Calculated properties

DFT-r2SCAN run on tetragonal Cr1 Ga1 O6 Te1 in P4_2nm, #102 finished: net magnetic moment μ = 0.00 μ_B/atom
DFT-r2SCAN run on triclinic ordered CuIn0.5Al0.5Se1.5S0.5 in P1, #1 finished: net magnetic moment μ = 0.00 μ_B/atom